DFT results

* CoAgCu (P3m1), +1.5% shear strain between [11-20] and [0001]: EAM (force field) energy difference ΔE with respect to the unstrained lattice 0.325 meV/atom, tangential stress 0.507 GPa